Computed values

Compound, Space group, System, Functional, Remark, Result
trigonal CdIr2Sn2, No. 164, "(0001) biaxial strain, ε∥ = +3%, ε⊥ = 0", HSE06 hybrid DFT, -, theoretical band gap 0.0 eV
hexagonal LaCu, No. 194, -, WC, -, density of states within about 0.2 eV of the Fermi level 1.277 states/eV per atom; mean Fermi velocity 3.010 10⁵ m/s
tetragonal ScKTe2, No. 113, -, DFT (PBEsol), doubtful, electron effective mass 0.58 m_e
rhombohedral ordered Sc0.5Ga0.5N, No. 166, 7.5 GPa, M05-2X, -, theoretical band gap 5.6 eV
orthorhombic Hg2Zn3S2Te3, No. 44, -, HISS, -, theoretical band gap 1.1 eV
Y4Zr4Pb3Sb, I4mm, -, PET-MAD-S 1.6 (machine-learned potential), -, formation energy -0.7 eV/atom
Hf3ZrS8, Pm, -, PET-MAD-S 1.6+D3(BJ) (machine-learned potential), -, volume 23 Å³/atom
tetragonal BaCuAlSi2, No. 119, -, PET-OMat-S (machine-learned potential), -, lowest optical phonon at the zone centre (negative if imaginary) 47.73 cm⁻¹